First-principles data

| crystal | space group | method | result |
|---|---|---|---|
| SnMoO4 | I41md | DFT-r2SCAN | G 98.2 GPa; Young modulus 258 GPa; transverse contraction ratio 0.31; volumetric mass density 6.55 g/cc; B 227 GPa; elastic anisotropy (universal index) 1.8 |
| CaPd₂Al | R3̄m | DFT-r2SCAN | imaginary dielectric function ε_2 (interband only) at 3 eV 5.8; imaginary dielectric function ε_2 (interband only) at 5 eV 3.8 |
| Co₄InS₈ | F4̄3m | DFT-r2SCAN | cell volume per atom 17.6 Å³/atom |
| Ti₂Ni₃Zn₂ | R3̄m | DFT-r2SCAN | Ti-site V_zz 5.73 ×10²¹ V/m²; η of the EFG at Ti 0.00; magnitude of the Ti quadrupole coupling constant 34.2 MHz; highest-frequency Ti NQR line 7.34 MHz; Zn-site V_zz -3.99 ×10²¹ V/m²; η of the EFG at Zn 0.00 |